Calculated properties

Within WC, IrPt2NiGe2 (iridium platinum nickel germanide) (P-4m2, tetragonal) is found to have a density of states N(E) averaged over approximately E_F ± 0.2 eV of 0.384 states/eV per atom. Within PBE+SOC, strontium disilicide (P-3m1, trigonal) is found to have a density of states N(E) averaged over approximately E_F ± 0.2 eV of 0.221 states/eV per atom and an average electron speed at the Fermi level of 6.233 10⁵ m/s. Within r2SCAN meta-GGA, intermetallic PdHg (P4/mmm, tetragonal) (at the lattice parameters of PdZn) is found to have a density of states N(E) averaged over approximately E_F ± 0.2 eV of 0.303 states/eV per atom and an average electron speed at the Fermi level of 9.229 10⁵ m/s. Hf3S2Se3Te (P3m1, trigonal) (+1.2% isotropic strain within the (0001) plane) was studied in r²SCAN+D3(BJ) (remark: doubtful), where its density of states N(E) averaged over approximately E_F ± 0.2 eV equals 0.080 states/eV per atom. NbWCO (Pmma, orthorhombic) was studied in SCAN, where its density of states N(E) averaged over approximately E_F ± 0.2 eV equals 0.479 states/eV per atom. Ta3NbC4 (Pmmm) was studied in DFT-LDA (remark: doubtful: the k-mesh, or the interpolation on it, may be too coarse), where its density of states N(E) averaged over approximately E_F ± 0.2 eV equals 0.320 states/eV per atom. CaLaTi2O6 (Fm-3m) (at 1.5 GPa) was studied in PBE+U+SOC, where its density of states N(E) averaged over approximately E_F ± 0.2 eV equals 0.298 states/eV per atom. VGe3 (vanadium germanide) (Pm-3n, cubic) (-0.75% [111] uniaxial strain) was studied in DFT (PBEsol), where its density of states N(E) averaged over approximately E_F ± 0.2 eV equals 0.551 states/eV per atom, its highest spin moment of any atom equals 1.305 μB, its strain energy equals -0.080 meV atom⁻¹ and its uniaxial normal stress (compression negative) equals 0.087 GPa. Within DFT (PBE), V2GaN (P63/mmc) (+2% uniaxial strain along [0001], other dimensions held) is found to have a density of states N(E) averaged over approximately E_F ± 0.2 eV of 0.809 states/eV per atom, a strain energy of 4.209 meV atom⁻¹ and a uniaxial normal stress (compression negative) of 5.623 GPa. Within AM05, intermetallic La3Ag (P63/mmc, hexagonal) is found to have a density of states N(E) averaged over approximately E_F ± 0.2 eV of 1.263 states/eV per atom. intermetallic Co2PdNi (Pmmm, orthorhombic) was studied in r²SCAN+rVV10, where its density of states N(E) averaged over approximately E_F ± 0.2 eV equals 0.864 states/eV per atom, its average electron speed at the Fermi level equals 3.311 10⁵ m/s, its spin polarisation near the Fermi level equals -69.28 % and its highest spin moment of any atom equals 2.050 μB. BiAs3Se2Te4 (Imm2, orthorhombic) was studied in r2SCAN meta-GGA, where its density of states N(E) averaged over approximately E_F ± 0.2 eV equals 0.482 states/eV per atom.